Simulation summary

Formula; Symmetry; System; Theory; Remark; Result
Bi2AgNi(10-10) surface; P-3m1, trigonal; 11.1 Å film; DFT-HSE06; -; density of states N(E) averaged over approximately EF ± 0.2 eV 0.337 states/eV per atom
La5CS4(110) surface; I4/m, tetragonal; 12.9 Å film; r2SCAN+SOC; -; density of states N(E) averaged over approximately EF ± 0.2 eV 0.431 states/eV per atom
Zn3Cu2Au4(001) surface; C2/m, monoclinic; 17.7 Å film; r2SCAN+SOC; -; density of states N(E) averaged over approximately EF ± 0.2 eV 0.279 states/eV per atom
CsCl-type USb(110) surface; -; 7.8 Å film; DFT (LDA); -; "density of states N(E) averaged over approximately EF ± 0.2 eV 3.504 states/eV per atom; degree of spin polarisation around EF 79.67 %; largest local spin magnetic moment μ_spin 2.378 μB"
Ni4ZrP2(001) surface; P4_2/mnm, tetragonal; 5.3 Å film; r2SCAN+rVV10; -; density of states N(E) averaged over approximately EF ± 0.2 eV 0.785 states/eV per atom
Mn3CrTe8; R-3m, rhombohedral; two-dimensional crystal, 2 layers; DFT-HSE06; -; "density of states N(E) averaged over approximately EF ± 0.2 eV 0.278 states/eV per atom; degree of spin polarisation around EF 60.89 %; largest local spin magnetic moment μ_spin 3.972 μB"
InPt2Ti2; P4/mbm, tetragonal; -; DFT-r2SCAN; -; density of states N(E) averaged over approximately EF ± 0.2 eV 0.571 states/eV per atom
FeTlSe2; C2/m, monoclinic; -; HISS; "not the ground state; doubtful"; density of states N(E) averaged over approximately EF ± 0.2 eV 0.440 states/eV per atom